TaBeB (P-6m2) / r2SCAN / magnetic moment: 0.00 μB/atom
Ba₅(S₃)(HF₂)₂F₆ (P1, triclinic) / r2SCAN+rVV10 / magnetic moment: 0.00 μB/atom
B2 rubidium iodide / r2SCAN / magnetic moment: 0.00 μB/atom
URuGa₅ (P4/mmm, tetragonal) / r2SCAN / magnetic moment: 0.00 μB/atom
CoOsF₆ (R3̄, rhombohedral) / r2SCAN+U / magnetic moment: 0.12 μB/atom
CsNiWCl6 (P-6m2) / r2SCAN+U+rVV10 / magnetic moment: 0.00 μB/atom
Mg₁₆Ti₃Si₅O₃₂ (Pm, monoclinic) / r2SCANh / magnetic moment: 0.00 μB/atom
K₂NaMnCl₆ (P2₁/c, monoclinic) / r2SCAN+U / magnetic moment: 0.40 μB/atom